First-principles data

rev-vdW-DF2 gives the reaction Al(dmap)(CH3)* → Al(dmap)* + CH3* on Al/Cu-terminated η2-CuAl(001) (axes b < c < a) (dmap: 1-dimethylamino-2-propoxide) (remark: the barrier may be too low, as DFT didn't follow the whole path) an Al-C separation at the saddle point for the dissociating bond of 2.82 Å, an absolute value of the transition-state imaginary frequency, frozen slab of 45 cm-1, a q_Bader(ads) at the TS of -0.27 e and a ZPE correction to the forward barrier of -0.04 eV.

rev-vdW-DF2 gives the elementary step Al(CH3)2Cl* → Al(CH3)Cl* + CH3* on Al3Sc(111) (Al/Sc termination) precovered with 7.7 Br per nm² (1.16 nm² surface supercell) an Al-C separation at the saddle point for the dissociating bond of 2.41 Å, an absolute value of the transition-state imaginary frequency, frozen slab of 92 cm-1, a q_Bader(ads) at the TS of -0.36 e and a ZPE correction to the forward barrier of 0.02 eV.

rev-vdW-DF2 gives Al(C2H5)2(Cp)* ⟶ Al(C2H5)2* + (Cp)* on Al/Ru-terminated RuAl (110) an Al-C separation at the saddle point for the dissociating bond of 2.81 Å, an absolute value of the transition-state imaginary frequency, frozen slab of 131 cm-1, a q_Bader(ads) at the TS of 0.01 e and a ZPE correction to the forward barrier of -0.01 eV.

rev-vdW-DF2 predicts that the elementary step Al(CH3)2Cl* → Al(CH3)Cl* + CH3* over the Al termination of Al3Ti(110) in the presence of preadsorbed titanium (17.9 atoms/nm²) (1.4 nm² surface supercell) (remark: the surface itself rearranges; the program warned about an electronic state; the layer rearranges into a lower form than its reference) has an Al-C separation at the saddle point for the dissociating bond of 2.55 Å, an absolute value of the transition-state imaginary frequency, frozen slab of 13 cm-1 and a ZPE correction to the forward barrier of -0.05 eV.

rev-vdW-DF2 gives Al(CH3CH(CH2)CH3)Cl(ads) → AlCl(ads) + CH3CH(CH2)CH3(ads) on D0₂₃ ZrAl3(110) (Al-terminated) an Al-C separation at the saddle point for the dissociating bond of 2.13 Å, an absolute value of the transition-state imaginary frequency, frozen slab of 42 cm-1, a q_Bader(ads) at the TS of -0.64 e and a ZPE correction to the forward barrier of -0.01 eV.

rev-vdW-DF2 predicts that ligand elimination from Al(CH3CH(CH2)CH3)3* to Al(CH3CH(CH2)CH3)2* + CH3CH(CH2)CH3* on the CH2CHCH2-covered (1.8 per nm²) Al/Ni-terminated (110) face of NiAl (1.64 nm² surface supercell) (remark: the barrier may be too high, as the path starts above the reactants' lowest state; the saddle has no imaginary mode on a rigid slab; the layer rearranges into a higher form than its reference, and a lower one may exist) has an Al-C separation at the saddle point for the dissociating bond of 2.96 Å, a q_Bader(ads) at the TS of 0.15 e and a ZPE correction to the forward barrier of 0.01 eV.

rev-vdW-DF2 predicts that the reaction Al(CH3CH(CH2)CH3)2* → Al(CH3CH(CH2)CH3)* + CH3CH(CH2)CH3* on Al/Cu-terminated θ-CuAl2(101) has an Al-C separation at the saddle point for the dissociating bond of 2.67 Å, an absolute value of the transition-state imaginary frequency, frozen slab of 55 cm-1, a q_Bader(ads) at the TS of 0.13 e and a ZPE correction to the forward barrier of -0.02 eV.